DFT results

V$_2$Te$_3$ [P-1]
functional: r²SCAN
elastic stiffness constant C$_{24}$: -1.5 GPa
elastic stiffness constant C$_{34}$: 0.6 GPa
elastic stiffness constant C$_{36}$: -0.8 GPa

Cr$_3$Mn [Immm]
functional: r²SCAN
remark: elastically unstable
elastic stiffness constant C$_{23}$: 10.2 GPa

AgZn6In [Pmm2]
functional: r²SCAN
elastic stiffness constant C$_{55}$: 13.3 GPa